DFT results

Within RPBE on rescaled rev-vdW-DF2 geometries, interstitial N in the subsurface of Al-terminated θ-CuAl₂(001) (least strongly bound atom of the N adlayer (9.6 nm⁻², 7 per cell), lowest-energy site at a depth of 2.15 to 4.3 Å, other adatoms remaining on the surface) (remark: the same calculation in rev-vdW-DF2 missed its lab check on pure metals; the layer reconstructs the surface, and other reconstructions may be lower; a whole plane shifted sideways, so it may depend on the slab's size; metastable, as a structure with another adatom moved lies lower; reference state: metastable, as a structure with another adatom moved lies lower) is found to have an energy relative to the N adatom of -0.37 eV.

Within r2SCAN+rVV10 on rescaled rev-vdW-DF2 geometries, Al-terminated RuAl(100) with subsurface interstitial N (N coverage 5.6 atoms/nm² (4 per cell), most weakly bound atom at its most stable subsurface site within 2.15 Å of the surface, the rest staying adsorbed) (remark: the same calculation in rev-vdW-DF2 missed its lab check on pure metals; metastable, as a structure with another adatom moved lies lower) is found to have an energy relative to the N adatom of 1.45 eV.